First-principles data

According to r²SCAN, neutral phosphorus on the manganese site (PMn) in manganese phosphide (MnP) (No. 62) (32-atom cell) has a near-Fermi-level density of states (DOS, window half-width ≈ 0.4 eV) of 0.464 states/eV per atom, a spin polarization near the Fermi level of -41.02 %, a total magnetic moment per cell of 17.88 μB and a largest atomic spin magnetic moment of 1.933 μB.
According to optB88-vdW, Al6 Cu1 Pt2 (No. 164) has a near-Fermi-level density of states (DOS, window half-width ≈ 0.4 eV) of 0.336 states/eV per atom.
At the GGA-PBE level, neutral oxygen in an interstitial position (O_i) in rhombohedral antimony (32-atom cell) shows a near-Fermi-level density of states (DOS, window half-width ≈ 0.4 eV) of 0.234 states/eV per atom.
According to r²SCAN, Au1 Cu1 Sn2 (No. 164) has a near-Fermi-level density of states (DOS, window half-width ≈ 0.4 eV) of 0.354 states/eV per atom.
At the MS2 level, a neutral Si-on-Ni antisite (site 1 of 2) in Ni2Si (Pnma) (24-atom cell) shows a near-Fermi-level density of states (DOS, window half-width ≈ 0.4 eV) of 0.398 states/eV per atom.
At the GGA-PBEsol level, violarite (FeNi2S4) shows a near-Fermi-level density of states (DOS, window half-width ≈ 0.4 eV) of 0.545 states/eV per atom.
According to GGA-PBE, Ag1 Al1 (No. 123) has a near-Fermi-level density of states (DOS, window half-width ≈ 0.4 eV) of 0.360 states/eV per atom and a mixing energy relative to Ag and Al in the Fm-3m structure of -6.446 meV per atom.
At the LAK level, a neutral C vacancy (site 2 of 3) in Ta3NbC4 (Pmmm) (32-atom cell) shows a near-Fermi-level density of states (DOS, window half-width ≈ 0.4 eV) of 0.312 states/eV per atom.
At the rSCAN level, a neutral O vacancy (next to 2 Ru and 1 Ti) in TiRuO4 (P-421m) (24-atom cell) shows a near-Fermi-level density of states (DOS, window half-width ≈ 0.4 eV) of 0.463 states/eV per atom.
According to GGA-PBEsol, niobium at the zirconium position (NbZr) in Ir1 Zr2 (No. 140) (1 in 16) has a near-Fermi-level density of states (DOS, window half-width ≈ 0.4 eV) of 1.120 states/eV per atom.
At the GGA-PBEsol level, a neutral tantalum vacancy (VTa) in C1 Nb1 Ta1 (No. 156) (27-atom cell) shows a near-Fermi-level density of states (DOS, window half-width ≈ 0.4 eV) of 0.467 states/eV per atom.
According to r²SCAN, indium at the tin position (InSn) (site 1 of 3) in Au1 Bi2 Ni1 Sn6 (No. 5) (5.56% In) has a near-Fermi-level density of states (DOS, window half-width ≈ 0.4 eV) of 0.425 states/eV per atom.
At the GGA-PBE level, Hf1 Y1 Zr2 (No. 25) shows a near-Fermi-level density of states (DOS, window half-width ≈ 0.4 eV) of 1.087 states/eV per atom.
At the BLYP level, O4 Ta1 Ti1 (No. 109) shows a near-Fermi-level density of states (DOS, window half-width ≈ 0.4 eV) of 0.444 states/eV per atom, a spin polarization near the Fermi level of 62.51 % and a largest atomic spin magnetic moment of 0.740 μB.
According to GGA-PBE, Hf3 S6 Se1 Sn3 Te5 (No. 157) has a near-Fermi-level density of states (DOS, window half-width ≈ 0.4 eV) of 0.203 states/eV per atom.
At the GGA-PBEsol level, Cd substituting for Ga (site 2 of 3) in Pt4AlGa7 (P-43m) (1 in 28) (remark: doubtful) shows a near-Fermi-level density of states (DOS, window half-width ≈ 0.4 eV) of 0.345 states/eV per atom.
At the LAK level, a neutral platinum vacancy (VPt) in L12 YPt3 (32-atom cell) shows a near-Fermi-level density of states (DOS, window half-width ≈ 0.4 eV) of 0.529 states/eV per atom.
According to GGA-PBE, Zn substituting for Ga in PtGa2 (I4/mmm) (under -0.8% of biaxial strain in the (001) plane, 25% Zn) has a near-Fermi-level density of states (DOS, window half-width ≈ 0.4 eV) of 0.376 states/eV per atom.
According to GGA-PBE, Ag3CuNi2Sn2 (Amm2) has a near-Fermi-level density of states (DOS, window half-width ≈ 0.4 eV) of 0.492 states/eV per atom.
At the r²SCAN+rVV10 level, Fe2 Ni1 (No. 139) (under -0.5% of biaxial strain in the (001) plane) shows a near-Fermi-level density of states (DOS, window half-width ≈ 0.4 eV) of 0.583 states/eV per atom, a spin polarization near the Fermi level of -51.24 % and a largest atomic spin magnetic moment of 2.681 μB.
According to SCAN, Se substituting for S (site 3 of 4) in MoReS4 (P-1) (1 in 16) (remark: doubtful: the cells may differ in a second way, such as a distortion that only some of them made, so their differences needn't come from the stated change) has a near-Fermi-level density of states (DOS, window half-width ≈ 0.4 eV) of 0.351 states/eV per atom.
At the r²SCAN level, Mo1 Si8 W3 (No. 47) shows a near-Fermi-level density of states (DOS, window half-width ≈ 0.4 eV) of 0.104 states/eV per atom.
At the GGA-PBE level, TiNb4CN4 (C2/m) shows a near-Fermi-level density of states (DOS, window half-width ≈ 0.4 eV) of 0.420 states/eV per atom.
At the GGA-PBE level, germanium at the phosphorus position (GeP) in Ga1 Li2 P1 Te1 (No. 123) (1 in 5) (remark: doubtful) shows a near-Fermi-level density of states (DOS, window half-width ≈ 0.4 eV) of 0.255 states/eV per atom.